Relaxed structures from a DFT study of Mg on Si's site at the C core of the Lomer edge dislocation in SiC (F-43m)

They can include metastable forms and reference structures, such as a clean host or a free molecule. Learned potentials proposed many of the starting structures, and made any amorphous part.

The defect in the dipole's cell (C280MgSi279, charge +1, net moment 1 μB), relaxed in r2SCAN:
560
Lattice="15.3561 -15.482 -1.5404 15.3562 15.482 1.5401 0 0 12.3218" pbc="T T T"
Si 15.305 -13.82 0
C 16.958 -12.724 0
C 13.915 -12.636 0
Si 15.747 -9.392 0
Si 18.825 -9.445 0
Si 12.746 -9.302 0
Si 9.735 -9.187 0
C 20.43 -8.359 0
C 14.282 -8.252 0
C 17.313 -8.304 0
C 8.19 -8.184 0
C 11.276 -8.194 0
Si 6.648 -5.154 0
Si 9.726 -5.153 0
Si 12.736 -5.064 0
Si 15.731 -4.986 0
Si 18.816 -4.956 -0.001
Si 21.96 -4.895 -0.001
Si 25.12 -4.896 -0.001
C 8.186 -4.171 0
C 5.175 -4.053 0
C 11.197 -4.052 0
C 14.166 -3.901 0
C 17.216 -3.86 0
C 20.336 -3.8 -0.002
C 26.748 -3.805 -0.001
C 23.538 -3.708 -0.002
Si 7.034 -1.034 0
Si 9.335 -1.034 0
Si 4.169 -0.675 0
Si 12.199 -0.674 0
Si 1.113 -0.582 0
Si 15.251 -0.581 0
Si 18.35 -0.519 0
Si 28.71 -0.514 0.004
Si 21.51 -0.397 0
Si 25.511 -0.436 -0.03
C 15.047 -14.906 1.539
Si 17.119 -11.631 1.541
Si 14.072 -11.548 1.547
C 18.755 -10.563 1.54
C 15.664 -10.484 1.542
Si 8.188 -7.171 1.541
Si 11.275 -7.174 1.542
Si 14.29 -7.186 1.542
Si 17.323 -7.193 1.541
Si 20.431 -7.212 1.54
Si 23.542 -7.219 1.54
C 6.64 -6.169 1.541
C 9.735 -6.168 1.541
C 12.78 -6.109 1.541
C 15.79 -6.077 1.541
C 18.866 -6.079 1.54
C 21.986 -6.045 1.54
Si 8.185 -3.168 1.54
Si 5.247 -3.011 1.54
Si 11.123 -3.01 1.54
Si 14.04 -2.817 1.54
Si 17.093 -2.76 1.54
Si 20.242 -2.685 1.54
Si 26.832 -2.688 1.54
Si 23.528 -2.565 1.54
C 6.768 -2.044 1.54
C 9.602 -2.043 1.54
C 3.922 -1.756 1.54
C 12.446 -1.754 1.54
C 15.466 -1.668 1.54
C 18.558 -1.615 1.54
C 28.513 -1.614 1.54
C 21.758 -1.497 1.54
C 25.296 -1.507 1.54
Si 6.227 1.435 1.54
Si 10.145 1.435 1.54
Si 3.039 1.597 1.54
Si 13.336 1.598 1.54
Si 16.434 1.661 1.54
Si 19.471 1.749 1.54
Mg 24.996 1.841 1.537
Si 27.641 1.786 1.54
Si 22.341 2.095 1.54
C 8.186 2.407 1.54
C 4.771 2.654 1.54
C 11.603 2.653 1.54
C 14.778 2.754 1.54
C 17.846 2.824 1.54
C 20.762 3.033 1.54
C 26.504 3.2 1.541
C 23.592 3.361 1.54
Si 6.62 5.938 1.54
Si 9.754 5.937 1.54
Si 12.909 6.033 1.54
Si 15.991 6.081 1.54
Si 19.001 6.165 1.54
Si 22.012 6.281 1.54
C 8.187 7.103 1.54
C 11.302 7.121 1.54
C 14.424 7.171 1.54
C 17.461 7.216 1.54
C 20.467 7.276 1.54
Si 18.995 10.414 1.54
Si 12.914 10.521 1.541
Si 15.999 10.492 1.54
C 14.512 11.62 1.541
C 17.563 11.577 1.54
C 12.696 -10.338 1.559
Si 15.304 -13.819 3.08
C 13.904 -12.651 3.079
C 16.958 -12.726 3.08
Si 15.747 -9.391 3.083
Si 18.824 -9.445 3.081
Si 12.746 -9.295 3.091
Si 9.732 -9.181 3.089
C 20.429 -8.359 3.081
C 17.313 -8.304 3.081
C 8.187 -8.181 3.085
C 11.275 -8.19 3.088
C 14.284 -8.249 3.087
Si 6.647 -5.153 3.081
Si 9.725 -5.152 3.081
Si 12.735 -5.063 3.081
Si 15.731 -4.985 3.081
Si 18.816 -4.956 3.081
Si 21.96 -4.895 3.081
Si 25.12 -4.896 3.081
C 8.186 -4.17 3.081
C 5.175 -4.053 3.08
C 11.197 -4.051 3.081
C 14.166 -3.9 3.081
C 17.216 -3.859 3.081
C 20.336 -3.8 3.082
C 26.747 -3.805 3.081
C 23.538 -3.708 3.082
Si 7.034 -1.034 3.08
Si 9.335 -1.034 3.08
Si 4.169 -0.675 3.081
Si 12.199 -0.674 3.08
Si 1.113 -0.582 3.08
Si 15.252 -0.581 3.08
Si 18.351 -0.519 3.08
Si 28.71 -0.515 3.076
Si 21.511 -0.397 3.08
Si 25.513 -0.435 3.108
C 5.888 0.378 3.08
C 10.48 0.379 3.08
C 2.786 0.515 3.08
C 13.582 0.516 3.08
C 16.672 0.575 3.081
C 19.768 0.665 3.08
C 27.284 0.678 3.074
C 22.753 0.993 3.126
Si 8.187 3.572 3.08
Si 4.902 3.759 3.081
Si 11.472 3.758 3.08
Si 14.617 3.847 3.08
Si 17.67 3.915 3.08
Si 20.628 4.107 3.08
Si 26.494 4.149 3.089
Si 23.576 4.302 3.079
C 6.593 4.778 3.08
C 9.781 4.777 3.08
C 12.978 4.916 3.08
C 16.079 4.987 3.08
C 19.068 5.104 3.077
C 22.03 5.274 3.082
C 25.085 5.303 3.092
Si 11.299 8.267 3.08
Si 14.411 8.282 3.08
Si 17.447 8.287 3.08
Si 20.461 8.301 3.08
C 9.742 9.436 3.08
C 12.866 9.398 3.08
C 15.944 9.398 3.08
C 18.954 9.366 3.08
Si 14.629 12.722 3.08
Si 17.685 12.663 3.08
C 16.256 13.812 3.08
C 24.234 0.883 3.298
C 15.056 -14.907 4.62
Si 14.068 -11.561 4.621
Si 17.116 -11.632 4.621
C 18.753 -10.563 4.621
C 15.658 -10.488 4.621
C 12.675 -10.367 4.622
Si 8.186 -7.168 4.623
Si 11.274 -7.17 4.625
Si 14.29 -7.184 4.625
Si 17.323 -7.193 4.622
Si 20.431 -7.212 4.621
Si 23.542 -7.219 4.621
C 6.638 -6.167 4.622
C 9.734 -6.165 4.623
C 12.78 -6.107 4.623
C 15.79 -6.075 4.623
C 18.866 -6.079 4.622
C 21.986 -6.046 4.621
Si 8.185 -3.167 4.62
Si 5.247 -3.011 4.62
Si 11.123 -3.009 4.62
Si 14.041 -2.816 4.62
Si 17.095 -2.758 4.621
Si 20.248 -2.681 4.623
Si 26.843 -2.697 4.629
Si 23.538 -2.565 4.626
C 6.768 -2.043 4.62
C 9.602 -2.043 4.62
C 3.923 -1.755 4.621
C 12.447 -1.753 4.62
C 15.467 -1.667 4.62
C 18.561 -1.613 4.621
C 28.519 -1.613 4.619
C 21.767 -1.495 4.624
C 25.323 -1.529 4.646
Si 6.228 1.435 4.621
Si 10.142 1.435 4.621
Si 3.039 1.597 4.621
Si 13.331 1.598 4.621
Si 16.42 1.661 4.621
Si 19.438 1.754 4.621
Si 27.638 1.762 4.621
Si 22.246 2.11 4.631
Si 24.828 2.103 4.628
C 8.186 2.407 4.621
C 4.771 2.654 4.621
C 11.6 2.654 4.621
C 14.769 2.755 4.621
C 17.822 2.826 4.621
C 20.698 3.051 4.621
C 26.38 3.057 4.616
C 23.542 3.329 4.621
Si 6.62 5.938 4.621
Si 9.754 5.937 4.621
Si 12.908 6.033 4.62
Si 15.99 6.081 4.62
Si 18.999 6.165 4.619
Si 22.008 6.286 4.622
C 8.187 7.103 4.621
C 11.301 7.121 4.62
C 14.423 7.171 4.62
C 17.459 7.216 4.619
C 20.464 7.278 4.62
Si 18.995 10.414 4.62
Si 12.914 10.521 4.62
Si 15.999 10.492 4.62
C 14.512 11.62 4.62
C 17.563 11.577 4.62
Si 15.307 -13.82 6.161
C 13.907 -12.652 6.161
C 16.96 -12.726 6.161
Si 15.743 -9.395 6.161
Si 18.822 -9.446 6.161
Si 12.736 -9.309 6.161
Si 9.729 -9.193 6.161
C 20.428 -8.36 6.161
C 14.275 -8.258 6.161
C 17.31 -8.306 6.161
C 8.186 -8.186 6.161
C 11.27 -8.197 6.161
Si 6.646 -5.151 6.161
Si 9.725 -5.149 6.161
Si 12.736 -5.06 6.161
Si 15.733 -4.982 6.161
Si 18.817 -4.954 6.162
Si 21.962 -4.895 6.163
Si 25.123 -4.897 6.163
C 8.185 -4.168 6.161
C 5.174 -4.052 6.161
C 11.197 -4.049 6.161
C 14.167 -3.898 6.161
C 17.218 -3.857 6.161
C 20.338 -3.799 6.163
C 26.753 -3.811 6.166
C 23.541 -3.709 6.164
Si 7.035 -1.034 6.161
Si 9.335 -1.034 6.161
Si 4.171 -0.675 6.161
Si 12.199 -0.674 6.161
Si 1.119 -0.582 6.161
Si 15.252 -0.581 6.161
Si 18.355 -0.518 6.161
Si 28.726 -0.518 6.16
Si 21.542 -0.377 6.16
Si 25.539 -0.385 6.165
C 5.89 0.378 6.161
C 10.48 0.379 6.161
C 2.79 0.515 6.161
C 13.58 0.516 6.161
C 16.67 0.576 6.161
C 19.768 0.67 6.16
C 27.312 0.671 6.16
C 22.742 1.05 6.167
C 24.33 1.038 6.178
Si 8.186 3.572 6.161
Si 4.901 3.758 6.161
Si 11.47 3.758 6.161
Si 14.612 3.847 6.161
Si 17.66 3.917 6.161
Si 20.607 4.11 6.163
Si 26.477 4.113 6.16
Si 23.545 4.303 6.162
C 6.593 4.778 6.161
C 9.779 4.777 6.161
C 12.975 4.917 6.161
C 16.072 4.989 6.161
C 19.055 5.11 6.161
C 22.014 5.274 6.161
C 25.073 5.28 6.162
Si 11.298 8.267 6.161
Si 14.41 8.282 6.16
Si 17.445 8.287 6.16
Si 20.459 8.302 6.161
C 9.742 9.435 6.161
C 12.866 9.398 6.161
C 15.943 9.398 6.16
C 18.952 9.367 6.161
Si 14.632 12.722 6.16
Si 17.686 12.663 6.16
C 16.259 13.813 6.16
C 15.056 -14.906 7.702
Si 14.068 -11.561 7.701
Si 17.116 -11.632 7.701
C 18.753 -10.564 7.701
C 15.658 -10.489 7.701
C 12.675 -10.367 7.7
Si 8.186 -7.168 7.699
Si 11.274 -7.17 7.698
Si 14.29 -7.184 7.698
Si 17.323 -7.193 7.7
Si 20.431 -7.213 7.701
Si 23.542 -7.22 7.701
C 6.638 -6.167 7.7
C 9.734 -6.165 7.699
C 12.78 -6.107 7.699
C 15.79 -6.075 7.699
C 18.866 -6.079 7.701
C 21.986 -6.047 7.701
Si 8.185 -3.167 7.702
Si 5.247 -3.011 7.702
Si 11.124 -3.009 7.702
Si 14.041 -2.816 7.701
Si 17.096 -2.758 7.701
Si 20.252 -2.676 7.701
Si 26.837 -2.683 7.701
Si 23.541 -2.555 7.701
C 6.768 -2.043 7.702
C 9.602 -2.043 7.702
C 3.924 -1.755 7.702
C 12.447 -1.754 7.701
C 15.468 -1.667 7.701
C 18.562 -1.612 7.701
C 28.522 -1.615 7.701
C 21.772 -1.487 7.701
C 25.316 -1.496 7.701
Si 6.229 1.435 7.701
Si 10.142 1.435 7.701
Si 3.041 1.598 7.701
Si 13.33 1.598 7.701
Si 16.419 1.661 7.701
Si 19.438 1.756 7.701
Si 27.645 1.758 7.701
Si 22.252 2.101 7.701
Si 24.833 2.106 7.701
C 8.185 2.407 7.701
C 4.772 2.654 7.701
C 11.599 2.654 7.701
C 14.768 2.755 7.701
C 17.82 2.828 7.701
C 20.7 3.05 7.701
C 26.385 3.054 7.701
C 23.542 3.33 7.701
Si 6.619 5.938 7.701
Si 9.753 5.937 7.701
Si 12.907 6.033 7.701
Si 15.987 6.082 7.701
Si 18.994 6.168 7.701
Si 22.002 6.285 7.701
C 8.186 7.102 7.701
C 11.301 7.121 7.701
C 14.421 7.171 7.701
C 17.456 7.218 7.701
C 20.461 7.279 7.701
Si 18.995 10.414 7.701
Si 12.916 10.519 7.704
Si 16 10.492 7.701
C 14.513 11.62 7.7
C 17.563 11.578 7.701
Si 15.304 -13.819 9.242
C 13.904 -12.651 9.243
C 16.958 -12.726 9.242
Si 15.747 -9.391 9.239
Si 18.824 -9.446 9.241
Si 12.746 -9.295 9.231
Si 9.732 -9.181 9.233
C 20.429 -8.36 9.241
C 17.313 -8.304 9.24
C 8.187 -8.181 9.237
C 11.275 -8.19 9.235
C 14.284 -8.249 9.235
Si 6.647 -5.153 9.242
Si 9.726 -5.152 9.241
Si 12.736 -5.063 9.241
Si 15.732 -4.985 9.241
Si 18.817 -4.955 9.24
Si 21.962 -4.895 9.239
Si 25.123 -4.897 9.239
C 8.186 -4.17 9.242
C 5.175 -4.053 9.242
C 11.197 -4.051 9.241
C 14.166 -3.9 9.241
C 17.217 -3.859 9.241
C 20.338 -3.799 9.239
C 26.753 -3.811 9.235
C 23.541 -3.709 9.238
Si 7.035 -1.034 9.242
Si 9.335 -1.034 9.242
Si 4.171 -0.675 9.242
Si 12.199 -0.674 9.242
Si 1.119 -0.582 9.242
Si 15.252 -0.581 9.242
Si 18.355 -0.518 9.241
Si 28.726 -0.518 9.242
Si 21.542 -0.377 9.242
Si 25.539 -0.385 9.237
C 5.89 0.378 9.242
C 10.48 0.379 9.242
C 2.79 0.515 9.242
C 13.58 0.516 9.242
C 16.67 0.576 9.241
C 19.768 0.67 9.242
C 27.312 0.67 9.242
C 22.742 1.049 9.235
C 24.33 1.039 9.224
Si 8.186 3.572 9.242
Si 4.901 3.758 9.242
Si 11.47 3.758 9.242
Si 14.612 3.848 9.241
Si 17.66 3.917 9.241
Si 20.607 4.11 9.24
Si 26.477 4.113 9.242
Si 23.545 4.303 9.241
C 6.593 4.777 9.242
C 9.779 4.777 9.242
C 12.975 4.917 9.241
C 16.072 4.989 9.241
C 19.055 5.11 9.242
C 22.014 5.274 9.241
C 25.073 5.28 9.241
Si 11.299 8.266 9.241
Si 14.411 8.281 9.242
Si 17.446 8.287 9.242
Si 20.459 8.302 9.242
C 9.743 9.433 9.241
C 12.869 9.394 9.242
C 15.944 9.398 9.242
C 18.953 9.367 9.242
Si 14.634 12.721 9.241
Si 17.687 12.662 9.242
C 16.261 13.812 9.241
C 15.046 -14.905 10.783
Si 17.118 -11.631 10.781
Si 14.072 -11.548 10.775
C 18.755 -10.563 10.782
C 15.664 -10.484 10.78
C 12.696 -10.338 10.764
Si 8.188 -7.171 10.781
Si 11.276 -7.174 10.78
Si 14.29 -7.186 10.78
Si 17.323 -7.193 10.781
Si 20.432 -7.212 10.781
Si 23.543 -7.219 10.781
C 6.64 -6.169 10.782
C 9.735 -6.168 10.781
C 12.78 -6.109 10.781
C 15.79 -6.077 10.781
C 18.866 -6.079 10.781
C 21.986 -6.046 10.781
Si 8.186 -3.168 10.782
Si 5.248 -3.011 10.782
Si 11.124 -3.01 10.782
Si 14.041 -2.817 10.782
Si 17.095 -2.759 10.781
Si 20.248 -2.681 10.779
Si 26.843 -2.697 10.773
Si 23.538 -2.565 10.775
C 6.769 -2.044 10.782
C 9.602 -2.043 10.782
C 3.924 -1.756 10.782
C 12.447 -1.754 10.782
C 15.467 -1.668 10.782
C 18.561 -1.613 10.781
C 28.519 -1.613 10.783
C 21.767 -1.495 10.777
C 25.324 -1.531 10.755
Si 6.228 1.435 10.782
Si 10.142 1.435 10.782
Si 3.039 1.597 10.782
Si 13.331 1.598 10.782
Si 16.42 1.661 10.781
Si 19.438 1.754 10.781
Si 27.637 1.762 10.782
Si 22.246 2.109 10.771
Si 24.828 2.102 10.774
C 8.186 2.407 10.782
C 4.771 2.654 10.782
C 11.6 2.653 10.782
C 14.769 2.755 10.782
C 17.822 2.826 10.782
C 20.698 3.051 10.782
C 26.379 3.056 10.787
C 23.542 3.328 10.782
Si 6.62 5.938 10.782
Si 9.754 5.937 10.782
Si 12.908 6.033 10.782
Si 15.99 6.081 10.783
Si 18.999 6.165 10.783
Si 22.008 6.286 10.78
C 8.187 7.102 10.782
C 11.302 7.12 10.782
C 14.423 7.171 10.783
C 17.459 7.216 10.783
C 20.464 7.278 10.782
Si 18.996 10.414 10.782
Si 12.917 10.519 10.779
Si 16 10.492 10.782
C 14.513 11.62 10.782
C 17.564 11.578 10.782
C 24.233 0.882 12.103
C 5.889 0.378 12.322
C 10.48 0.378 12.322
C 2.786 0.515 12.322
C 13.581 0.516 12.322
C 16.671 0.575 12.322
C 19.768 0.664 12.322
C 27.283 0.678 12.328
C 22.752 0.993 12.276
Si 8.187 3.572 12.322
Si 4.902 3.758 12.322
Si 11.473 3.757 12.322
Si 14.617 3.847 12.322
Si 17.67 3.915 12.323
Si 20.628 4.107 12.323
Si 26.494 4.149 12.314
Si 23.576 4.302 12.324
C 6.593 4.778 12.322
C 9.781 4.777 12.322
C 12.978 4.916 12.322
C 16.079 4.987 12.323
C 19.068 5.104 12.325
C 22.029 5.274 12.32
C 25.084 5.303 12.31
Si 11.299 8.267 12.322
Si 14.411 8.282 12.322
Si 17.447 8.287 12.323
Si 20.461 8.301 12.323
C 9.743 9.435 12.321
C 12.867 9.398 12.322
C 15.944 9.398 12.322
C 18.954 9.366 12.322
Si 14.633 12.723 12.323
Si 17.687 12.663 12.322
C 16.259 13.813 12.322
